Calculated properties

crystal, case, functional, remark, result
free-standing (010) slab of polar orthorhombic (Pca21) ZrO2 with 8 cation layers, "polar axis ∥ c, uncapped, with in-plane lattice relaxation, areas quoted as cut", r2SCAN+rVV10, not checked against measurements, surface energy per unit area (mean of both faces) 2.1 J/m^2; E − E(bulk monoclinic P21/c) 470.2 meV per cation; E(parent bulk) − E(monoclinic P21/c bulk) 34.8 meV per cation; absolute electrostatic potential energy difference between the vacuum regions on either side of the slab 0.00 eV
clean Cu(111), "reaction Hf(NEtMe)4 → Hf(NEtMe)3* + NEtMe* (Hf(NEtMe)4 = tetrakis(ethylmethylamido)hafnium), A = 1.48 nm² per cell", rev-vdW-DF2//r2SCAN+rVV10, not checked against measurements, reaction energy to the adsorbed products relative to the separated reactants (annealed surface) -1.49 eV
reaction Ca(OH)(g) + e⁻ → Ca(g) + OH⁺(g) + 2e⁻, -, ωB97M-V//ωB97X-D3(BJ), not checked against measurements, thermodynamic energy threshold E_thr at 0 K 16.89 eV
wz-Al0.75Sc0.25N with a cation-site La concentration of 8.33%, "-1% biaxially strained (0001) film, disorder represented by a single Al32Sc12La4N48 SQS, concerted polarization flip through the flat-layered hexagonal structure", PBEsol, not checked against measurements, "ferroelectric switching energy barrier 362.3 meV per formula unit; ΔE(reversed − initial), same dopant site occupancy 19.4 meV per formula unit; Psp (half the switching charge along c) 114.9 μC/cm2"
amorphous SiO2 (low density), "reaction Si-O + HF → Si-F + H-O of one molecule with one Si-O bond, for one 1.63 Å Si–O bond selected for low product energy, attacked Si coordinated by 4 O, leaving O by 2 Si, Si–O–Si angle 160°", r2SCAN+rVV10, "barely checked against measurements; the glass is a bond-switching model; probably about 0.2 eV too low, to judge by coupled cluster on molecules", ETS (vs. free gas + empty glass) 0.54 eV; activation energy relative to the molecule's lowest-energy state next to the bond 0.99 eV
amorphous InGaZnO4 of low density (5.24 g/cm³), "O atom (of a hydroxyl; neighbours In at 2.07 Å (which has 6 O), In at 2.11 Å (6 O); H at 0.977 Å; 0.98 Å from the defect) at an O vacancy holding two H (charge +2; as one H on metal and a hydroxyl; the missing O was bonded to 2 Ga and 2 Zn; nearest metals Ga at 1.8 Å, Ga at 1.9 Å, Zn at 2.6 Å, Zn at 3.4 Å and Zn at 3.6 Å)", LAK ΔSCF on r2SCAN geometries, "a learned potential made the glass; includes a lasting rearrangement of the glass; without the cell's charged background, about 0.2 eV higher per unit of positive charge", "O 1s chemical shift in binding energy, referenced to the average of all O sites in the defect-free film 1.01 eV"
clean Rh(111), "Zn atom (in C2H5Zn; bonded to C, and to 3 Rh of the surface) of the adsorbed product of the step ZnEt2 → ZnEt* + Et*, coverage 1.01 × 10¹⁴ cm⁻²", r2SCAN ΔSCF on r2SCAN+rVV10 geometries, not checked against measurements; the product may have lower forms, "core-level Zn 2p3/2 binding-energy shift (relative to Zn bonded to 2 C in gaseous ZnEt2, after adding the adsorbate-free surface's work function) -2.52 eV; initial-state part of the Zn 2p3/2 shift (relative to Zn bonded to 2 C in gaseous ZnEt2, after adding the adsorbate-free surface's work function) 0.58 eV; final-state (screening) part of the Zn 2p3/2 shift (relative to Zn bonded to 2 C in gaseous ZnEt2, after adding the adsorbate-free surface's work function) -3.10 eV"
dissociative ionization of gaseous CH3CHF2 by electron impact to give CHF2 + CH3⁺ + 2 e⁻, "parent molecule: 1,1-difluoroethane", ωB97M-V//ωB97X-D3(BJ), -, thermodynamic energy threshold E_thr at 0 K 13.88 eV
an O vacancy near the interface of amorphous Al2O3 on amorphous In3GaZn2O8, "3.9 Å into the amorphous In3GaZn2O8 from interface 1, at a site bonded to 1 Ga + 2 In + 1 Zn", HISS, one site in one model; shallow levels aren't counted; the defect moves or rebonds away from this site; a lower structure may be missing, stable defect charge from VBM to CBM of amorphous In3GaZn2O8 2 e
"shorted parallel-plate capacitor made of (0001)-oriented WZ Zn0.67Mg0.33O and (111)-oriented, nitrogen-terminated TiN electrodes", "thickness 8 cation layers, zigzag-chain ordering of the minority cation, B1-TiN strained to the film's in-plane lattice, single domain, abrupt interfaces, P pointing from the first layer to the last", r2SCAN+rVV10, not checked against measurements; the electrode is strained by up to 6.1%; an electrode reconstructed, mean net Bader charge on the cations of cation layer 1 1.40 e; mean net Bader charge on the cations of cation layer 2 1.41 e; mean net Bader charge on the cations of cation layer 3 1.41 e; mean net Bader charge on the cations of cation layer 4 1.41 e; mean net Bader charge on the cations of cation layer 5 1.41 e; mean net Bader charge on the cations of cation layer 6 1.41 e
dissociative electron attachment to gas-phase AuO producing Au⁻ and O, -, B2GP-PLYP-D3(BJ)//ωB97X-D3(BJ), "not checked against measurements; includes a large, rough spin-orbit shift", thermodynamic energy threshold E_thr at 0 K -0.09 eV
reaction between adsorbed H2O and one oxygen adatom to yield 2 surface-bound OH species on the Al/Ir-terminated (110) face of IrAl, -, harmonic transition-state theory on rev-vdW-DF2, this method missed its lab check on barriers, "log10 of the forward rate constant in s⁻¹ at 200 °C, per site at unit coverages 8.7; log10 of the forward rate constant in s⁻¹ at 300 °C, per site at unit coverages 9.2; log10 of the forward rate constant in s⁻¹ at 400 °C, per site at unit coverages 9.6; base-10 logarithm of the per-site reverse rate constant in s⁻¹ at 300 °C and unit coverages 8.0"